Computed values

LaRh2Ga2 [P4/nmm] by r2SCAN -> interband part of Im ε(ω) at a photon energy of 3 eV 12, interband part of Im ε(ω) at a photon energy of 5 eV 5.6
tetragonal Mg-Au-Sn compound Mg5Au4Sn [P4/mmm] by r2SCAN -> interband part of Im ε(ω) at a photon energy of 0.5 eV 119, interband part of Im ε(ω) at a photon energy of 0.75 eV 59, interband part of Im ε(ω) at a photon energy of 1 eV 34, interband part of Im ε(ω) at a photon energy of 1.25 eV 28, interband part of Im ε(ω) at a photon energy of 1.5 eV 22, interband part of Im ε(ω) at a photon energy of 2 eV 10
ZrPdZn [P-62m] by r2SCAN -> interband part of Im ε(ω) at a photon energy of 0.5 eV 117, interband part of Im ε(ω) at a photon energy of 0.75 eV 41, interband part of Im ε(ω) at a photon energy of 1 eV 28, interband part of Im ε(ω) at a photon energy of 1.25 eV 20, interband part of Im ε(ω) at a photon energy of 1.5 eV 21, interband part of Im ε(ω) at a photon energy of 2 eV 25
orthorhombic Sc-Zr-Bi compound Sc3ZrBi4 [Cmmm] by r2SCAN+rVV10 -> interband part of Im ε(ω) at a photon energy of 3 eV 17, interband part of Im ε(ω) at a photon energy of 5 eV 8.5
tetragonal Hf-Pd-Ga compound HfPd6Ga [P4/mmm] by r2SCAN -> interband part of Im ε(ω) at a photon energy of 0.5 eV 21, interband part of Im ε(ω) at a photon energy of 0.75 eV 22, interband part of Im ε(ω) at a photon energy of 1 eV 23, interband part of Im ε(ω) at a photon energy of 1.25 eV 28, interband part of Im ε(ω) at a photon energy of 1.5 eV 28, interband part of Im ε(ω) at a photon energy of 2 eV 30
orthorhombic Y-In-Sn compound YIn2Sn2 [Cmcm] by r2SCAN -> interband part of Im ε(ω) at a photon energy of 3 eV 12, interband part of Im ε(ω) at a photon energy of 5 eV 4.4
Ba5Ag4Zn [P4/mmm] by r2SCAN -> interband part of Im ε(ω) at a photon energy of 0.5 eV 27, interband part of Im ε(ω) at a photon energy of 0.75 eV 8.3, interband part of Im ε(ω) at a photon energy of 1 eV 5.8, interband part of Im ε(ω) at a photon energy of 1.25 eV 8.8, interband part of Im ε(ω) at a photon energy of 1.5 eV 8.0, interband part of Im ε(ω) at a photon energy of 2 eV 4.9
tetragonal La-Au-In-Al compound La2Au3InAl4 [P-4m2] by r2SCAN -> interband part of Im ε(ω) at a photon energy of 0.5 eV 52, interband part of Im ε(ω) at a photon energy of 0.75 eV 31, interband part of Im ε(ω) at a photon energy of 1 eV 21, interband part of Im ε(ω) at a photon energy of 1.25 eV 17, interband part of Im ε(ω) at a photon energy of 1.5 eV 19, interband part of Im ε(ω) at a photon energy of 2 eV 16
rocksalt EuTe by r2SCAN+rVV10 -> interband part of Im ε(ω) at a photon energy of 0.5 eV 10, interband part of Im ε(ω) at a photon energy of 0.75 eV 6.4, interband part of Im ε(ω) at a photon energy of 1 eV 4.5, interband part of Im ε(ω) at a photon energy of 1.25 eV 3.4, interband part of Im ε(ω) at a photon energy of 1.5 eV 2.7, interband part of Im ε(ω) at a photon energy of 2 eV 2.0
tetragonal cesium palladium gold bromide Cs2PdAuBr6 [I4/mmm] by r2SCAN+rVV10 -> interband part of Im ε(ω) at a photon energy of 0.5 eV 2.0, interband part of Im ε(ω) at a photon energy of 0.75 eV 5.6, interband part of Im ε(ω) at a photon energy of 1 eV 11, interband part of Im ε(ω) at a photon energy of 1.25 eV 7.3, interband part of Im ε(ω) at a photon energy of 1.5 eV 6.4, interband part of Im ε(ω) at a photon energy of 2 eV 2.9
tetragonal Ca-Sc-Ru compound CaSc2Ru [P4/mmm] by r2SCAN -> interband part of Im ε(ω) at a photon energy of 3 eV 9.9, interband part of Im ε(ω) at a photon energy of 5 eV 6.3
tetragonal strontium tin germanide Sr2SnGe2 [P4/mbm] by r2SCAN -> interband part of Im ε(ω) at a photon energy of 0.5 eV 48, interband part of Im ε(ω) at a photon energy of 0.75 eV 25, interband part of Im ε(ω) at a photon energy of 1 eV 16, interband part of Im ε(ω) at a photon energy of 1.25 eV 16, interband part of Im ε(ω) at a photon energy of 1.5 eV 22, interband part of Im ε(ω) at a photon energy of 2 eV 20
tetragonal Ce-Pd-Cd compound CePd6Cd [P4/mmm] by r2SCAN -> interband part of Im ε(ω) at a photon energy of 0.5 eV 21, interband part of Im ε(ω) at a photon energy of 0.75 eV 44, interband part of Im ε(ω) at a photon energy of 1 eV 31, interband part of Im ε(ω) at a photon energy of 1.25 eV 26, interband part of Im ε(ω) at a photon energy of 1.5 eV 25, interband part of Im ε(ω) at a photon energy of 2 eV 21
tetragonal Ti-Fe-Pd compound TiFePd2 [P4/mmm] by r2SCAN -> interband part of Im ε(ω) at a photon energy of 3 eV 16, interband part of Im ε(ω) at a photon energy of 5 eV 7.5
tetragonal zirconium manganese silicide ZrMn4Si2 [P4_2/mnm] by r2SCAN -> interband part of Im ε(ω) at a photon energy of 3 eV 14, interband part of Im ε(ω) at a photon energy of 5 eV 9.6
orthorhombic zirconium niobium nitride ZrNbN2 [Pbcm] by r2SCAN -> interband part of Im ε(ω) at a photon energy of 3 eV 11, interband part of Im ε(ω) at a photon energy of 5 eV 7.9
Ag3ZnAl2 [Pmmn] by r2SCAN -> interband part of Im ε(ω) at a photon energy of 0.5 eV 66, interband part of Im ε(ω) at a photon energy of 0.75 eV 39, interband part of Im ε(ω) at a photon energy of 1 eV 25, interband part of Im ε(ω) at a photon energy of 1.25 eV 24, interband part of Im ε(ω) at a photon energy of 1.5 eV 23, interband part of Im ε(ω) at a photon energy of 2 eV 27
orthorhombic Y-Ni-Bi compound Y6Ni2Bi [Immm] by r2SCAN -> interband part of Im ε(ω) at a photon energy of 0.5 eV 69, interband part of Im ε(ω) at a photon energy of 0.75 eV 44, interband part of Im ε(ω) at a photon energy of 1 eV 34, interband part of Im ε(ω) at a photon energy of 1.25 eV 23, interband part of Im ε(ω) at a photon energy of 1.5 eV 19, interband part of Im ε(ω) at a photon energy of 2 eV 14
CaYGa3 [Cmcm] by r2SCAN -> interband part of Im ε(ω) at a photon energy of 3 eV 10, interband part of Im ε(ω) at a photon energy of 5 eV 8.3
SrPtZn11 [C2/m] by r2SCAN -> interband part of Im ε(ω) at a photon energy of 3 eV 12, interband part of Im ε(ω) at a photon energy of 5 eV 4.9
orthorhombic chromium iron boride CrFe2B4 [Immm] by r2SCAN -> interband part of Im ε(ω) at a photon energy of 0.5 eV 48, interband part of Im ε(ω) at a photon energy of 0.75 eV 42, interband part of Im ε(ω) at a photon energy of 1 eV 36, interband part of Im ε(ω) at a photon energy of 1.25 eV 27, interband part of Im ε(ω) at a photon energy of 1.5 eV 27, interband part of Im ε(ω) at a photon energy of 2 eV 19
tetragonal ordered In0.2Ga0.8 [I4/mmm] by r2SCAN -> interband part of Im ε(ω) at a photon energy of 0.5 eV 85, interband part of Im ε(ω) at a photon energy of 0.75 eV 59, interband part of Im ε(ω) at a photon energy of 1 eV 62, interband part of Im ε(ω) at a photon energy of 1.25 eV 63, interband part of Im ε(ω) at a photon energy of 1.5 eV 58, interband part of Im ε(ω) at a photon energy of 2 eV 45
orthorhombic ordered Ta0.5Nb0.5Pd [Pmmm] by r2SCAN -> interband part of Im ε(ω) at a photon energy of 0.5 eV 46, interband part of Im ε(ω) at a photon energy of 0.75 eV 44, interband part of Im ε(ω) at a photon energy of 1 eV 42, interband part of Im ε(ω) at a photon energy of 1.25 eV 40, interband part of Im ε(ω) at a photon energy of 1.5 eV 38, interband part of Im ε(ω) at a photon energy of 2 eV 21
Ba2Pt6SiSb [C2/m] by r2SCAN -> interband part of Im ε(ω) at a photon energy of 0.5 eV 44, interband part of Im ε(ω) at a photon energy of 0.75 eV 33, interband part of Im ε(ω) at a photon energy of 1 eV 26, interband part of Im ε(ω) at a photon energy of 1.25 eV 23, interband part of Im ε(ω) at a photon energy of 1.5 eV 21, interband part of Im ε(ω) at a photon energy of 2 eV 20
W2Ru5ZnB2 [P4/mbm] by r2SCAN -> interband part of Im ε(ω) at a photon energy of 3 eV 25, interband part of Im ε(ω) at a photon energy of 5 eV 14
orthorhombic ordered ScSb0.75As0.25 [Cmmm] by r2SCAN -> interband part of Im ε(ω) at a photon energy of 3 eV 16, interband part of Im ε(ω) at a photon energy of 5 eV 7.6
Zr4CTe5 [C2/m] by r2SCAN+rVV10 -> interband part of Im ε(ω) at a photon energy of 3 eV 9.9, interband part of Im ε(ω) at a photon energy of 5 eV 9.2
tetragonal La-Zn-Al compound La2Zn3Al5 [P-4m2] by r2SCAN -> interband part of Im ε(ω) at a photon energy of 0.5 eV 77, interband part of Im ε(ω) at a photon energy of 0.75 eV 66, interband part of Im ε(ω) at a photon energy of 1 eV 48, interband part of Im ε(ω) at a photon energy of 1.25 eV 39, interband part of Im ε(ω) at a photon energy of 1.5 eV 39, interband part of Im ε(ω) at a photon energy of 2 eV 27
hexagonal Mg-Rh-Bi compound Mg6RhBi2 [P-62m] by r2SCAN -> interband part of Im ε(ω) at a photon energy of 0.5 eV 41, interband part of Im ε(ω) at a photon energy of 0.75 eV 30, interband part of Im ε(ω) at a photon energy of 1 eV 16, interband part of Im ε(ω) at a photon energy of 1.25 eV 15, interband part of Im ε(ω) at a photon energy of 1.5 eV 17, interband part of Im ε(ω) at a photon energy of 2 eV 17
TmCo3B2 [P6/mmm] by r2SCAN -> interband part of Im ε(ω) at a photon energy of 3 eV 13, interband part of Im ε(ω) at a photon energy of 5 eV 7.5
tetragonal Ca-In-Sn compound Ca3In12Sn [P4/mmm] by r2SCAN -> interband part of Im ε(ω) at a photon energy of 0.5 eV 191, interband part of Im ε(ω) at a photon energy of 0.75 eV 121, interband part of Im ε(ω) at a photon energy of 1 eV 80, interband part of Im ε(ω) at a photon energy of 1.25 eV 51, interband part of Im ε(ω) at a photon energy of 1.5 eV 33, interband part of Im ε(ω) at a photon energy of 2 eV 14
AgSn [Cmcm] by r2SCAN -> interband part of Im ε(ω) at a photon energy of 0.5 eV 54, interband part of Im ε(ω) at a photon energy of 0.75 eV 54, interband part of Im ε(ω) at a photon energy of 1 eV 58, interband part of Im ε(ω) at a photon energy of 1.25 eV 43, interband part of Im ε(ω) at a photon energy of 1.5 eV 32, interband part of Im ε(ω) at a photon energy of 2 eV 20